DD-PBE0 on HSE06 geometries predicts that a carbon atom occupying a silicon lattice site complexed with a phosphorus atom occupying a silicon lattice site in β-Si$_{3}$N$_{4}$ (charge 0, spin 1/2, about C1 symmetry, nucleus: N with 1 C at 1.44 Å and 2 Si at 1.75 to 1.76 Å, 1.44 Å from the atom with the most spin) has an a$_{iso}$(¹⁴N) of -3.05 MHz, a ¹⁴N anisotropic hyperfine constant b (A∥ = a + 2b) of 3.27 MHz, a quadrupolar coupling constant C$_{Q}$ for nitrogen-14 of -3.39 MHz and an atomic spin population (Voronoi partitioning) of 0.062 electrons.